DFT results

| compound | symmetry | method | net magnetization [Bohr magnetons per atom] |
|---|---|---|---|
| copper scandium oxide (Cu$_2$ScO$_4$) | I4$_1$/a, No. 88 | r2SCAN meta-GGA | 0.00 |